crystal; symmetry; case; functional; remark; result; observed
AlMn3Nb2; P63/mmc, No. 194; double counting: fixed, bands: r2scan, kelvin: 600; r2SCAN+DMFT at 600 K with a fixed double counting, paramagnetic; -; "DMFT gap in the paramagnetic phase 0.0 eV; largest long-time local moment (z component, paramagnetic DMFT) 0.95 Bohr magnetons; maximum instantaneous local moment along a single axis (DMFT) 2.21 Bohr magnetons"; -
Li2B3O4N; I-4m2, No. 119; -; r²SCAN; -; ΔH_f -2.18 eV per atom; -
InRuCa3P4; C2/m, No. 12; -; r²SCAN; -; "mass per unit volume 3.83 g cm⁻³; E_hull (compound itself excluded from the hull) 56 meV atom⁻¹; cohesion energy 4.19 eV per atom; DOS at E_F 0.15 per eV per atom"; -
Ca2V3O8; C2/m; -; r2SCAN+U; -; "mass per unit volume 3.83 g cm⁻³; E_hull (compound itself excluded from the hull) 23 meV atom⁻¹"; -
Ag2HfSiO5; P21/c; -; r2SCAN+rVV10; -; "mass per unit volume 7.41 g cm⁻³; E_hull (compound itself excluded from the hull) 43 meV atom⁻¹; cohesion energy 5.91 eV per atom"; -
In2K3; P4132, No. 213; -; r²SCAN; -; atomic volume 39.0 Å^3/atom; -
TcMg6O8; Fm-3m, No. 225; -; r²SCAN; -; compression modulus 144 GPa; -
Nb2SeS2; C2; -; r2SCAN+rVV10; -; theoretical direct band gap 0.43 eV; -
Be2CON2; Pmc21, No. 26; -; AFQMC on cohesion (against r2SCAN); -; cohesive energy correction ΔE_coh from AFQMC -0.09 eV per atom; -
MoIr3O8; Immm, No. 71; -; r²SCAN; -; net spin moment 0.00 μ_B/atom; -
CuKS; Cmcm, No. 63; -; r2SCAN+rVV10; -; ΔH_f -0.85 eV per atom; -
BiCuO2F; P4mm; -; r²SCAN; -; "G 30 GPa; Young's modulus of elasticity 81 GPa"; -
Cu2Pd3Ni; P-3m1, No. 164; -; GGA-PBEsol; -; compression modulus 193 GPa; -
VMnZn2N4; I-42m, No. 121; -; r²SCAN; -; "mass per unit volume 5.33 g cm⁻³; cohesion energy 4.28 eV per atom; DOS at E_F 0.074 per eV per atom"; -
Nb2AlScTe6; P-3m1, No. 164; -; r2SCAN+rVV10; -; "mass per unit volume 6.03 g cm⁻³; E_hull (compound itself excluded from the hull) 36 meV atom⁻¹; cohesion energy 4.40 eV per atom; DOS at E_F 0.21 per eV per atom"; -
LiTa3N4; Pnnm; -; r²SCAN; -; theoretical E_gap 0.00 eV; -
Ru3Tc; P-6m2, No. 187; -; r²SCAN; -; "mass per unit volume 12.19 g cm⁻³; E_hull (compound itself excluded from the hull) 34 meV atom⁻¹; cohesion energy 6.32 eV per atom; DOS at E_F 0.82 per eV per atom"; -
Rh3GaFeCu3O9; P3m1, No. 156; -; r2SCAN+U; the magnetic order is undecided; "maximum magnetic moment on an individual atom 3.63 Bohr magnetons; saturation magnetisation μ_0M_s 0.00 T"; -
ZrSiO4; I41/amd; -; HSE; -; theoretical E_gap 6.45 eV; band gap 6.5 eV (body-centred tetragonal, approximate experimental value)
FeTaB; P-62m, No. 189; double counting: fixed, bands: pbesol, kelvin: 600; PBEsol+DMFT at 600 K with a fixed double counting, paramagnetic; -; "DMFT gap in the paramagnetic phase 0.0 eV; DMFT mass enhancement 1.59; DMFT Sommerfeld coefficient C_el/T per formula unit 6.4 mJ/(mol K²); largest long-time local moment (z component, paramagnetic DMFT) 0.48 Bohr magnetons; maximum instantaneous local moment along a single axis (DMFT) 1.77 Bohr magnetons"; -
MoWBeN4; R3m, No. 160; -; r²SCAN; -; compression modulus 315 GPa; -
ZnCuSrF7; Pnma, No. 62; -; r²SCAN; -; net spin moment 0.00 μ_B/atom; -
GdScB4; P6/mmm; -; r²SCAN; -; "maximum magnetic moment on an individual atom 7.10 Bohr magnetons; saturation magnetisation μ_0M_s 1.28 T; absolute DOS spin polarization at E_F 12 %; energetic preference for ferromagnetism over the lowest-lying alternative ordering 5.2 meV per magnetic atom"; -
CuK2O2; Immm, No. 71; -; HSE; -; theoretical E_gap 3.24 eV; -
La2NiMnO6; P21/c; transition: Curie; r2SCAN+U linear response; -; linear-response magnon bandwidth W 197 meV; -
Sr3Tm2Si5; P21/m; -; r²SCAN; -; "mass per unit volume 5.05 g cm⁻³; E_hull (compound itself excluded from the hull) 79 meV atom⁻¹; DOS at E_F 0.43 per eV per atom"; -
CrTeI; P21/m, No. 11; -; r2SCAN+rVV10; -; atomic volume 29.7 Å^3/atom; -
CuCaP4O12; C2/c, No. 15; -; r²SCAN; -; theoretical E_gap 1.16 eV; -
TiV2O6; Pmn21; -; r2SCAN+U; -; theoretical direct band gap 0.79 eV; -
Ga5NiSr2Si; Pmmn, No. 59; -; r²SCAN; -; atomic volume 20.0 Å^3/atom; -
HfSrSe3; Cmcm, No. 63; -; r²SCAN; -; electronic dielectric permittivity ε_el (r2SCAN meta-GGA) 8.30; -
AgF2; I212121; -; r²SCAN; -; net spin moment 0.00 μ_B/atom; -